Calculated properties

| Crystal | Space group | Functional | Shear modulus (Hill average) [GPa] | Young's modulus (Hill average) [GPa] | Elastic constant C11 [GPa] | Elastic constant C12 [GPa] | Elastic constant C13 [GPa] | Elastic constant C33 [GPa] |
|---|---|---|---|---|---|---|---|---|
| Co₂ZrSr | #123 | MACE-MPA-0 (machine-learned potential) | 30.72 | 78.49 | 124.8 | 18.03 | 32.44 | 113.6 |